{"formula": "interstitial H at the coincidence interface of tetragonal MoSi2(110) with two sheets of graphene", "case": "1 solute per 0.71 nm², 4:13 surface-cell coincidence, twist 13.9°, graphene strain 2.1% and 1.8%", "xc": "r2SCAN+rVV10", "remark": "not checked against measurements; an idealized interface, with no sites tried inside the graphene", "free-surface segregation energy from an interstitial site in bulk MoSi2 (negative if bound) (solute on the graphene fracture surface) [eV]": 0.12}
{"formula": "F interstitial segregant at the (103)[010] symmetrical tilt grain boundary in C11b-type MoSi2", "case": "area per solute atom of 0.99 nm²", "xc": "r²SCAN", "remark": "not checked against measurements", "energy to move an interstitial solute from bulk MoSi2 to the free surface, solute as found on cleavage (negative if bound) [eV]": -6.03}